r2SCAN gives Rh2Si on ZnTe(001) an interfacial energy of 1.37 J m-2. r2SCAN+rVV10 with HSE06 band edges gives the cubic Tl2PtCl6(100)/monoclinic ZrO2(11-1) heterojunction a valence band step from ZrO2 to Tl2PtCl6 of 1.06 eV and a conduction band step from ZrO2 to Tl2PtCl6 of -1.58 eV.